Simulation summary

CaSrHfSnO6 [Pmmm] by DFT (PBE) -> electron effective mass 0.34 m_e
Mg2CdZnS4 [Pm], +1.5% biaxial strain in the (010) plane by DFT (PBEsol) -> electron effective mass 0.19 m_e
GeSSe, atomically thin sheet, in the SnSSe lattice by DFT (PBE) -> electron effective mass 0.34 m_e
Zr2S3Se [P3m1] by DFT-LDA -> electron effective mass 0.52 m_e